Calculations on the reaction MoCp(CO)* → Mo(CO)* + (Cp)* on Mo(321) with harmonic transition-state theory on rev-vdW-DF2 (remark: this method missed its lab check on barriers; the barrier may be far too high, as the path may not begin at the reactant's lowest pose; DFT didn't follow the whole path) yield a log₁₀ of the forward rate constant kf (s⁻¹) at 200 °C of 5.0, a log₁₀ of the forward rate constant kf (s⁻¹) at 300 °C of 6.4, a log₁₀ of the forward rate constant kf (s⁻¹) at 400 °C of 7.4 and a log10 of the backward rate constant in site⁻¹ s⁻¹ at 300 °C and unit coverages of 6.9.
With RPBE-D3//r2SCAN+rVV10, we obtain for Si2Cl6 precursor or reactant on an unpassivated monoclinic HfO2(-111) surface (molecular adsorbate, areal density 0.76 nm⁻²) (remark: not checked against measurements; at best metastable, as a reacted form is lower in r2SCAN+rVV10) a ΔE_ads (negative means binding) of -1.67 eV.
Calculations on gaseous WF2(OH) (name: difluoro(hydroxo)tungsten) with PBE0-D3(BJ)//ωB97X-D3(BJ) (remark: not checked against measurements; a ground state's spin is unsure) yield an ionisation energy (vertical) of 8.56 eV, an adiabatic IE of 7.74 eV, a VEA of 0.90 eV and an electron affinity (adiabatic) of 0.96 eV.
With PBE0-D3(BJ)//ωB97X-D3(BJ), we obtain for the ionizing electron–ZrCl3(NCO) collision producing ZrCl3 + NCO⁺ + 2e in the gas phase (remark: not checked against measurements) a thermochemical threshold at 0 K of 16.72 eV.
Calculations on Al(CH3)F(ads) → Al(CH3)(ads) + F(ads) on Al-terminated Al3Ta(110) with optB88-vdW//rev-vdW-DF2 (remark: the same calculation in rev-vdW-DF2 missed its lab check; the top lies below the separated reactants or products) yield a barrier height from the adsorbed reactant to the transition state of 0.58 eV.
Calculations on the reaction [C5H9O2]* + HfCl4 → Cl* + [C5H9O2]HfCl3* at a full inhibitor layer of pivalic acid (bound by tBuCOOH → C5H9O2* + ½ H2; 3.8 per nm²), less one molecule per cell, on clean (0001) facet of Ru (supercell area of 1.57 nm²) with rev-vdW-DF2//r2SCAN+rVV10 (remark: not checked against measurements; other bonds change too) yield a ΔEr for forming the adsorbed products from the non-interacting reactants of -2.29 eV.
Calculations on the gas-phase dissociation SiMe3(NHtBu) → SiMe3 + NHtBu with B2GP-PLYP-D3(BJ)//ωB97X-D3(BJ) (remark: not checked against measurements) yield a bond strength (BDE, 0 K) of 4.34 eV.
With DFT-HSE06, we obtain for the Hg(Si) defect in 4H-SiC (Si(h) site, total magnetization 2 μ_B (q = 0) and 1 μ_B (q = -1)) an acceptor ionization energy (0/-) of 1.05 eV and an acceptor level (0/-) below Ec of 2.09 eV.